DFT results

amorphous SiO2 with 4.1 OH per nm², reaction O-[C3H9Si]* + Ru(acac)3 → O-Ru(acac)2* + [C3H9Si]acac (Ru(acac)3 = tris(acetylacetonato)ruthenium) at a full inhibitor layer of (dimethylamino)trimethylsilane (bound by SiMe3(NMe2) + H* → SiC3H9* + C2H7N; 2.8 per nm²), less one molecule per cell,, 1.45 nm² cell, gas at 10 Pa
functional: transition-state theory on optB88-vdW//r2SCAN+rVV10
remark: not checked against measurements; a higher saddle may lie on the way; crowded by its periodic images; one patch of a glass that a learned potential made; the slab has a lower form; with estimated vibrations
log10 of the rate constant from the adsorbed state in s⁻¹ at 250 °C: -20.6

amorphous HfO₂ surface bearing 6.7 OH groups per nm², reaction Hf(NMe2)4 → HfC8H24N4(H)* (in which the surface's O-H bond parts, with what it took from the surface in brackets; Hf(NMe2)4 = tetrakis(dimethylamido)hafnium) at a full inhibitor layer of HCOOH (bound by HCOOH + OH* → CHO2* + H2O; 6.7 per nm²), less one molecule per cell,, 1.19 nm² supercell, gas pressure 10 Pa
functional: transition-state theory on ωB97M-V//r2SCAN+rVV10
remark: not checked against measurements; an unconfirmed saddle; one patch of a glass that a learned potential made; with estimated vibrations
log10 of the rate constant from the adsorbed state in s⁻¹ at 250 °C: 3.8

Cu(100)-c(2×2)-Cl (fourfold hollow sites), reaction RuO4 → RuO3* + O*, 1.01 nm² supercell, gas pressure 10 Pa
functional: transition-state theory on rev-vdW-DF2//r2SCAN+rVV10
remark: this method missed its lab check on sticking probabilities; a higher saddle may lie on the way; other bonds change too; the saddle may be that of another motion; with estimated vibrations
log10 of the rate constant from the adsorbed state in s⁻¹ at 250 °C: 2.5

bare Ru(0001), reaction [C6H5O]* + Hf(NMe2)4 → NMe2* + [C6H5O]Hf(NMe2)3* (Hf(NMe2)4 = tetrakis(dimethylamido)hafnium) at a full inhibitor layer of phenol (bound by phenol → C6H5O* + ½ H2; 2.5 per nm²), 1.57 nm² cell, gas at 10 Pa
functional: transition-state theory on rev-vdW-DF2//r2SCAN+rVV10
remark: not checked against measurements; an unconfirmed saddle; with estimated vibrations
log10 of the rate constant from the adsorbed state in s⁻¹ at 250 °C: -5.7

clean W(110), reaction Hf(MeCp)2Me2 → Hf(MeCp)Me2* + MeCp* (Hf(MeCp)2Me2 = dimethylbis(methylcyclopentadienyl)hafnium) at a full inhibitor layer of aniline (bound by aniline → C6H6N* + ½ H2; 2.7 per nm²), 1.48 nm² supercell, gas pressure 10 Pa
functional: transition-state theory on optB88-vdW//r2SCAN+rVV10
remark: not checked against measurements; from a constrained structure, not a true saddle; the inhibitors move aside, over an unknown barrier; with estimated vibrations
log10 of the rate constant from the adsorbed state in s⁻¹ at 250 °C: -45.0

clean TiN(100) surface, reaction [C6H5N]H* + Y(MeCp)3 → [C6H5N]Y(MeCp)2* + MeCpH (Y(MeCp)3 = tris(methylcyclopentadienyl)yttrium) at a full inhibitor layer of aniline (bound by aniline → C6H6N* + ½ H2; 4.5 per nm²), 1.78 nm² supercell, gas pressure 10 Pa
functional: transition-state theory on rev-vdW-DF2//r2SCAN+rVV10
remark: not checked against measurements; from a constrained structure, not a true saddle; with estimated vibrations
log10 of the rate constant from the adsorbed state in s⁻¹ at 250 °C: -39.6